Within r2SCAN, cubic Nb-Rh-Pd compound Nb₆RhPd (Pm3̄, no. 200) is found to have a Nb 4d orbital occupancy per atom of 4.2, a Nb 4d-band center vs. E_F (occupied states) of -2.21 eV, a Rh 4d orbital occupancy per atom of 8.1, a Rh 4d-band center vs. E_F (occupied states) of -3.24 eV, a Pd 4d orbital occupancy per atom of 9.0 and a Pd 4d-band center vs. E_F (occupied states) of -4.05 eV.
Within r2SCAN, RuIrGa2 (P4/mmm) is found to have a Ru 4d orbital occupancy per atom of 7.5, a Ru 4d-band center vs. E_F (occupied states) of -2.06 eV, an Ir 5d orbital occupancy per atom of 8.1, an Ir 5d-band center vs. E_F (occupied states) of -3.00 eV, a Ga 4s orbital occupancy per atom of 0.9 and a Ga 4s-band center vs. E_F (occupied states) of -7.87 eV.
Within r2SCAN, tetragonal Ba-Ag-In compound Ba₂Ag₃In₅ (P4̄m2, no. 115) is found to have an In 5p orbital occupancy per atom of 2.4 and an In 5p-band center vs. E_F (occupied states) of -2.47 eV.
CuInHfTe2Se (Cmcm) was studied in r2SCAN+rVV10, where its Cu 3d orbital occupancy per atom equals 9.7, its occupied Cu 3d band center relative to the valence band maximum equals -2.87 eV, its In 5s orbital occupancy per atom equals 1.8, its occupied In 5s band center relative to the valence band maximum equals -3.85 eV, its In 5p orbital occupancy per atom equals 1.1 and its Hf 5d orbital occupancy per atom equals 2.9.
Within r2SCAN+U, tetragonal AgCoAsO₄ (I4̄, no. 82) is found to have an As 4p orbital occupancy per atom of 1.2, an occupied As 4p band center relative to the valence band maximum of -5.88 eV, an O 2p orbital occupancy per atom of 5.1 and an occupied O 2p band center relative to the valence band maximum of -3.72 eV.
Zr2Pt2Au (P4/mbm) was studied in r2SCAN, where its Zr 4d orbital occupancy per atom equals 3.0, its Zr 4d-band center vs. E_F (occupied states) equals -3.01 eV, its Pt 5d orbital occupancy per atom equals 8.9, its Pt 5d-band center vs. E_F (occupied states) equals -4.08 eV, its Au 5d orbital occupancy per atom equals 9.6 and its Au 5d-band center vs. E_F (occupied states) equals -4.58 eV.
Within r2SCAN, hexagonal Y-Pt-In compound YPt₂In₃ (P6/mmm, no. 191) is found to have an In 5p orbital occupancy per atom of 2.3 and an In 5p-band center vs. E_F (occupied states) of -3.78 eV.
Within r2SCAN+U, gamma-Fe₂WO₆ is found to have a Fe 3d orbital occupancy per atom of 5.6, an occupied Fe 3d band center relative to the valence band maximum of -5.69 eV, a W 5d orbital occupancy per atom of 2.9, an occupied W 5d band center relative to the valence band maximum of -4.61 eV, an O 2p orbital occupancy per atom of 5.0 and an occupied O 2p band center relative to the valence band maximum of -2.90 eV.
Within r2SCAN+rVV10, rhombohedral Rb₃La₃NpS₈ (rubidium lanthanum neptunium sulfide) (R3̄m, no. 166) is found to have a Rb 4p orbital occupancy per atom of 6.0, an occupied Rb 4p band center relative to the valence band maximum of -10.51 eV, a La 5d orbital occupancy per atom of 1.7, a La 4f orbital occupancy per atom of 0.2, an occupied La 4f band center relative to the valence band maximum of -1.43 eV and a Np 6d orbital occupancy per atom of 2.3.
Within r2SCAN, tetragonal La₄FeRu₃As₄O₄ (P4̄2m, no. 111) is found to have a Ru 4d orbital occupancy per atom of 7.4, a Ru 4d-band center vs. E_F (occupied states) of -2.61 eV, an As 4s orbital occupancy per atom of 1.6, an As 4s-band center vs. E_F (occupied states) of -11.77 eV, an As 4p orbital occupancy per atom of 3.5 and an As 4p-band center vs. E_F (occupied states) of -3.96 eV.
Within r2SCAN+U, monoclinic CsU₂(PO₄)₃ (P2₁/c, no. 14) is found to have a P 3p orbital occupancy per atom of 1.0, an occupied P 3p band center relative to the valence band maximum of -6.72 eV, an O 2p orbital occupancy per atom of 4.9 and an occupied O 2p band center relative to the valence band maximum of -4.40 eV.
Within r2SCAN+rVV10, monoclinic C₁₂H₁₆Cl₂O₂ (P2₁/c, no. 14) is found to have a C 2p orbital occupancy per atom of 2.8, an occupied C 2p band center relative to the valence band maximum of -5.54 eV, a H 1s orbital occupancy per atom of 0.7, an occupied H 1s band center relative to the valence band maximum of -5.87 eV, an O 2p orbital occupancy per atom of 4.3 and an occupied O 2p band center relative to the valence band maximum of -4.92 eV.
Within r2SCAN, Sc4AuGa3 (Pmm2) is found to have a Ga 4p orbital occupancy per atom of 2.6 and a Ga 4p-band center vs. E_F (occupied states) of -2.38 eV.
monoclinic KSmGeSe₄ (P2₁, no. 4) was studied in r2SCAN+rVV10, where its K 3p orbital occupancy per atom equals 6.0, its occupied K 3p band center relative to the valence band maximum equals -13.32 eV, its Sm 5d orbital occupancy per atom equals 1.8, its Ge 4s orbital occupancy per atom equals 1.2, its occupied Ge 4s band center relative to the valence band maximum equals -9.40 eV and its Ge 4p orbital occupancy per atom equals 2.3.
Within r2SCAN+rVV10, monoclinic La₄N₂Se₃ (C2/m, no. 12) is found to have a Se 4p orbital occupancy per atom of 4.6 and an occupied Se 4p band center relative to the valence band maximum of -1.83 eV.
triclinic C₁₄H₈Cl₂N₂O (P1̄, no. 2) was studied in r2SCAN+rVV10, where its C 2p orbital occupancy per atom equals 2.7, its occupied C 2p band center relative to the valence band maximum equals -4.69 eV, its H 1s orbital occupancy per atom equals 0.7, its occupied H 1s band center relative to the valence band maximum equals -5.52 eV, its O 2p orbital occupancy per atom equals 4.1 and its occupied O 2p band center relative to the valence band maximum equals -5.52 eV.